- ScAuAl4Ge2 [R-3m]: r²SCAN K0 93 GPa
- Ni2Sb3Te [Pm]: r²SCAN K0 92 GPa
- C15H7FO2 [P-1]: r²SCAN+rVV10 K0 14 GPa
- NiV(BO3)2 [P-1]: r²SCAN+U K0 185 GPa
- Ti3Zn2 [I4/mmm]: r²SCAN K0 111 GPa
- Mn3ZnC [Pm-3m]: r²SCAN K0 120 GPa
- Ba2ScO3F [P4/nmm]: r²SCAN K0 92 GPa
- Hf2MnZn [P4/mmm]: r²SCAN K0 143 GPa
- RhCu3Al4 [P4/mmm]: r²SCAN K0 151 GPa
- C7H12N2O3 [P-1]: r²SCAN+rVV10 K0 14 GPa
- Ca4Mg3FeSi8O24 [P1]: r²SCAN+U K0 115 GPa
- V3PtB4 [Pmmm]: r²SCAN K0 274 GPa